Computed values

We ran PBE+D3(BJ) on an isolated sheet of BiSbSTe$_2$ [R3m] (2 monolayers) and found that its theoretical energy band gap is 0.47 eV.